SbScO3 (R3m) by HSE06 → elastic constant C44 24.40 GPa, Poisson's ratio (Hill average) 0.316, longitudinal speed of sound in a polycrystal 5.294 km/s, transverse speed of sound in a polycrystal 2.745 km/s, elastic Debye temperature 371.9 K
TaPdZn2 (P4/mmm) by SevenNet-0 (machine-learned potential) (remark: doubtful: it relaxed to a cell whose proportions differ from the given one's by over 8%) → elastic constant C44 62.34 GPa, Poisson's ratio (Hill average) 0.408, longitudinal speed of sound in a polycrystal 4.345 km/s, transverse speed of sound in a polycrystal 1.710 km/s, elastic Debye temperature 231.9 K
Al2GeTe (I-42d) by PET-OMat-S (machine-learned potential) → elastic constant C44 33.66 GPa, Poisson's ratio (Hill average) 0.261, longitudinal speed of sound in a polycrystal 4.626 km/s, transverse speed of sound in a polycrystal 2.630 km/s, elastic Debye temperature 288.5 K
Ti4NbN4 (I4/m) by PET-OMat-S (machine-learned potential) → elastic constant C44 114.0 GPa, Poisson's ratio (Hill average) 0.270, longitudinal speed of sound in a polycrystal 8.496 km/s, transverse speed of sound in a polycrystal 4.772 km/s, elastic Debye temperature 714.2 K